{"formula": "10 µm thick 2H-C layer doped at 1 × 10¹⁶ cm⁻³", "xc": "VASP (PBE)", "BV [V]": 2140, "peak electric field at breakdown [MV/cm]": 3.74, "electric field F at αe = 10⁴ cm⁻¹ [MV/cm]": 7.47}
{"formula": "3C-GaN voltage-blocking layer 10 µm thick with a dopant concentration of 2·10¹⁵ cm⁻³", "xc": "VASP (mBJ)", "BV [V]": 1630, "drift velocity of electrons at the breakdown electric field [10⁷ cm/s]": 1.05}